Calculated properties

With PBEsol, we obtain for Mg2SnGeO6 (Pm) (2 + 2 superlattice) an average distance from Ge to its 4 nearest neighbors of 1.854 Å and an average distance from Sn to its 4 nearest neighbors of 2.041 Å.
Calculations on Si$_3$Ge$_3$Sn$_2$ (Pc, monoclinic) (superlattice with a 2 + 2 repeat) with r²SCAN yield an average distance from Ge to its 4 nearest neighbors of 2.533 Å and an average distance from Si to its 4 nearest neighbors of 2.471 Å.